Calculated properties

With DFT-r2SCAN, we obtain for an In atom (bonded to 5 O; to 4 O without the defect; 3.90 Å from the defect) at an O vacancy (charge 0; the missing O was bonded to 2 Ga and 1 Zn; nearest metals Ga at 0.9 Å, Ga at 2.0 Å, Zn at 2.2 Å, Zn at 2.9 Å and Ga at 3.2 Å) in amorphous In-Ga-Zn oxide (In:Ga:Zn = 2:3:1) (remark: not checked against measurements; a learned potential made the glass; includes a lasting rearrangement of the glass; with the core hole its sign may differ) an initial-state In 1s core-level binding energy shift relative to the In average in the defect-free film of -0.04 eV and an initial-state chemical shift of the In 1s XPS binding energy from the same atom's defect-free value of -0.40 eV. Calculations on an In atom (with a share of the trapped electrons; neighbours O at 2.19, 2.20 and 2.21 Å; nearest metal Zn at 2.75 Å; 4.07 Å from the defect) at interstitial H (charge -1; as a hydroxyl; nearest metals Zn at 2.6 Å, In at 2.6 Å, Ga at 2.6 Å, Zn at 2.6 Å and Ga at 2.7 Å) in amorphous In-Ga-Zn oxide (In:Ga:Zn = 5:1:3) with DFT-r2SCAN (remark: not checked against measurements; a learned potential made the glass; it may ionize in a larger cell; metals trap two of the electrons, and in HSE06 such forms are almost never as stable as charge +1; includes a lasting rearrangement of the glass; without the cell's charged background, about 0.2 eV higher per unit of positive charge; with the core hole its sign may differ) yield an initial-state In 1s core-level binding energy shift relative to the In average in the defect-free film of 0.23 eV and an initial-state chemical shift of the In 1s XPS binding energy from the same atom's defect-free value of -0.10 eV. With DFT-r2SCAN, we obtain for an In atom (bonded to 6 O; 3.04 Å from the defect) at interstitial H (charge -1; as a hydroxyl; nearest metals In at 2.6 Å, Zn at 2.8 Å, In at 2.8 Å, In at 2.9 Å and In at 3.0 Å) in amorphous In-Ga-Zn oxide (In:Ga:Zn = 3:1:1) (remark: not checked against measurements; a learned potential made the glass; it may ionize in a larger cell; metals trap two of the electrons, and in HSE06 such forms are almost never as stable as charge +1; includes a lasting rearrangement of the glass; without the cell's charged background, about 0.2 eV higher per unit of positive charge; with the core hole its sign may differ) an initial-state In 1s core-level binding energy shift relative to the In average in the defect-free film of -0.04 eV and an initial-state chemical shift of the In 1s XPS binding energy from the same atom's defect-free value of 0.13 eV. With DFT-r2SCAN, we obtain for an In atom (bonded to 6 O; 3.56 Å from the defect) at interstitial H (charge +1; as a hydroxyl; nearest metals In at 2.4 Å, In at 2.6 Å, Ga at 3.0 Å, In at 3.1 Å and In at 3.3 Å) in amorphous InGaZnO_x (In/Ga/Zn molar ratio 3/2/1) (remark: not checked against measurements; a learned potential made the glass; without the cell's charged background, about 0.2 eV higher per unit of positive charge; with the core hole its sign may differ) an initial-state In 1s core-level binding energy shift relative to the In average in the defect-free film of -0.58 eV and an initial-state chemical shift of the In 1s XPS binding energy from the same atom's defect-free value of 0.04 eV. Calculations on an In atom (bonded to 5 O and 1 H; to 6 O without the defect; 2.11 Å from the defect) at an O vacancy holding one H (charge +1; as H on metal; the missing O was bonded to 3 In and 1 Zn; nearest metals In at 2.1 Å, In at 2.2 Å, In at 2.5 Å, Zn at 2.7 Å and In at 3.6 Å) in amorphous indium-zinc oxide (2:1 In:Zn) with DFT-r2SCAN (remark: not checked against measurements; a learned potential made the glass; includes a lasting rearrangement of the glass; without the cell's charged background, about 0.2 eV higher per unit of positive charge; with the core hole its sign may differ) yield an initial-state In 1s core-level binding energy shift relative to the In average in the defect-free film of -0.06 eV and an initial-state chemical shift of the In 1s XPS binding energy from the same atom's defect-free value of 0.35 eV. With DFT-r2SCAN, we obtain for an In atom (bonded to 5 O; 3.79 Å from the defect) at interstitial H (charge -1; as H on metal; nearest metals Zn at 1.6 Å, Ga at 1.7 Å, Zn at 3.0 Å, Ga at 3.2 Å and In at 3.3 Å) in InGaZnO4 quenched into the amorphous state at 3 K ps⁻¹ (remark: not checked against measurements; a learned potential made the glass; usually not the lowest form at this charge; without the cell's charged background, about 0.2 eV higher per unit of positive charge; with the core hole its sign may differ) an initial-state In 1s core-level binding energy shift relative to the In average in the defect-free film of 0.11 eV and an initial-state chemical shift of the In 1s XPS binding energy from the same atom's defect-free value of -0.32 eV. Calculations on an In atom (bonded to 6 O; 3.04 Å from the defect) at an O vacancy with one H 2.7 Å away (charge -1; as H on metal; the missing O was bonded to 1 In and 2 Ga; the metals nearest to the vacant site are Ga at 0.8 Å, In at 2.3 Å, Ga at 2.8 Å, Ga at 3.2 Å and Ga at 3.5 Å) in amorphous indium-gallium oxide (1:2 In:Ga) with DFT-r2SCAN (remark: not checked against measurements; a learned potential made the glass; metals trap two of the electrons, and in HSE06 such forms are almost never as stable as charge +1; without the cell's charged background, about 0.2 eV higher per unit of positive charge; with the core hole its sign may differ) yield an initial-state In 1s core-level binding energy shift relative to the In average in the defect-free film of 0.16 eV and an initial-state chemical shift of the In 1s XPS binding energy from the same atom's defect-free value of 0.25 eV. Calculations on an In atom (bonded to 5 O; 3.64 Å from the defect) at interstitial H (charge -1; as a hydroxyl; nearest metals Zn at 2.4 Å, In at 2.6 Å, In at 2.6 Å, In at 2.7 Å and In at 2.9 Å) in amorphous indium-zinc oxide (5:1 In:Zn) with DFT-r2SCAN (remark: not checked against measurements; a learned potential made the glass; metals trap two of the electrons, and in HSE06 such forms are almost never as stable as charge +1; includes a lasting rearrangement of the glass; without the cell's charged background, about 0.2 eV higher per unit of positive charge; with the core hole its sign may differ) yield an initial-state In 1s core-level binding energy shift relative to the In average in the defect-free film of 0.17 eV and an initial-state chemical shift of the In 1s XPS binding energy from the same atom's defect-free value of 0.22 eV. Calculations on an In atom (bonded to 6 O; 3.90 Å from the defect) at an O vacancy (charge +2; the missing O was bonded to 3 Ga; nearest metals Ga at 2.2 Å, Ga at 2.5 Å, Ga at 2.6 Å, Ga at 2.8 Å and Ga at 3.1 Å) in amorphous In-Ga oxide (In:Ga = 2:1) with DFT-r2SCAN (remark: not checked against measurements; a learned potential made the glass; the structure isn't a minimum in HSE06; without the cell's charged background, about 0.2 eV higher per unit of positive charge; with the core hole its sign may differ) yield an initial-state In 1s core-level binding energy shift relative to the In average in the defect-free film of 0.28 eV and an initial-state chemical shift of the In 1s XPS binding energy from the same atom's defect-free value of 0.30 eV.